Computed values

ZrNb3C4 in R-3m, neutral Zr-on-Nb antisite defect (site 1 of 2), 32-atom supercell, elemental reference states by GGA-PBEsol → E_f -0.53 eV
Sr2Pt3AuSi4 in P-4m2, neutral Pt-on-Au antisite defect, 40-atom supercell, elemental reference states by GGA-PBEsol → E_f -1.01 eV
NbW4S8Se2 in Cm, neutral W vacancy defect (next to 4 S and 2 Se), 30-atom supercell, elemental reference states by HSE06 hybrid DFT (remark: doubtful: it includes the strain energy of another functional's geometry) → E_f 6.26 eV
La3Au8Al3 in P-1, neutral Au vacancy (site 4 of 4), 28-atom cell, from the pure elements by r2SCAN meta-GGA → E_f 1.41 eV
Ba2TlPCl2 in P-6m2, neutral Cl-on-P antisite defect, 24-atom supercell, elemental reference states by SevenNet-0 (machine-learned potential) → E_f -3.08 eV
TiPd6Bi in P4/mmm, neutral Bi vacancy defect, 32-atom supercell, elemental reference states by r2SCAN meta-GGA → E_f 1.25 eV
Nb2Te3 in P21/m, neutral Te vacancy defect (5-fold site), 30-atom simulation cell, Te-rich chemical potentials by PET-MAD-S 1.6 (machine-learned potential) → E_f 3.18 eV
SnZnTe2, neutral Te vacancy defect (next to 3 Zn) in a sheet, 36-atom supercell, elemental reference states by r2SCAN+SOC (remark: doubtful: it includes the strain energy of another functional's geometry) → E_f 2.79 eV
SrCu4As2 in P42/mnm, neutral Cu vacancy, 28-atom cell, from the pure elements by GGA-PBEsol → E_f 0.55 eV
Pt4Pd5Ge4 in P-1, neutral Pt vacancy defect, 26-atom supercell, elemental reference states by HSE06 hybrid DFT (remark: doubtful: it includes the strain energy of another functional's geometry) → E_f 1.07 eV
Cd8S7Se in R3m, neutral H in an interstitial position, 48-atom supercell, elemental reference states by MS0 (remark: doubtful: it includes the strain energy of another functional's geometry) → E_f 1.91 eV
Sr2RuRhO6 in R-3, neutral H interstitial, 30-atom cell, from the pure elements by r2SCAN meta-GGA → E_f 0.19 eV
Cu4Te2S in P21/m, neutral Cu vacancy defect (site 2 of 3), 28-atom supercell, elemental reference states by r2SCAN+SOC (remark: doubtful: it includes the strain energy of another functional's geometry) → E_f 0.46 eV
GaAlP2 in P3m1, neutral H in an interstitial position, 36-atom supercell, elemental reference states by PET-OMat-S (machine-learned potential) → E_f 1.23 eV
Pb7SeTe6 in I4/mmm, neutral Te-on-Pb antisite defect (site 2 of 4), 28-atom supercell, elemental reference states by HSE06 hybrid DFT (remark: doubtful: it includes the strain energy of another functional's geometry) → E_f 1.72 eV
GaAl2P2Sb in Imm2, neutral Sb-on-Ga antisite, 30-atom cell, from the pure elements by PET-OMAD-S+D3(BJ) (machine-learned potential) → E_f 1.78 eV
MgCdSSe in Cm, neutral native Cd interstitial, 36-atom supercell, elemental reference states by LAK (remark: doubtful: it includes the strain energy of another functional's geometry) → E_f 3.28 eV
HfNb2Ti3C6 in C2/m, neutral Ti-on-Nb antisite defect, 36-atom supercell, elemental reference states by DFT-LDA (remark: doubtful: it includes the strain energy of another functional's geometry) → E_f -0.35 eV
Ti4AuAg in P4/mmm, neutral Ag-on-Ti antisite (next to 4 Ag and 8 Ti), 24-atom cell, from the pure elements by PET-MAD-S 1.6 (machine-learned potential) → E_f 0.89 eV
YSc3Ni4 in R-3m, neutral Y vacancy defect, 32-atom supercell, elemental reference states by AM05 (remark: doubtful: it includes the strain energy of another functional's geometry) → E_f 3.55 eV
ZrIn2Ga in I4/mmm, neutral Ga vacancy defect, 36-atom supercell, elemental reference states by GGA-PBEsol → E_f 2.14 eV
NbCo2Pt in P4/mmm, neutral Nb-on-Pt antisite defect, 32-atom supercell, elemental reference states by BEEF-vdW (remark: doubtful: it includes the strain energy of another functional's geometry) → E_f 1.82 eV
RbKAlF5 in Pmmm, neutral Al vacancy, 32-atom cell, from the pure elements by r2SCAN meta-GGA → E_f 18.00 eV
InAl5P2As4 in Pm, neutral O in an interstitial position, 24-atom supercell, elemental reference states by DFT-LDA (remark: doubtful: it includes the strain energy of another functional's geometry) → E_f -2.67 eV